GGA-PBEsol run on CuAu-ordered Al0.5In0.5As, +2.4% (001) biaxial strain finished: mean electron mass = 0.05 m_e
GGA-PBE run on Li2Cu2NCl (#71), +1.5% (010) biaxial strain (remark: doubtful) finished: mean electron mass = 0.66 m_e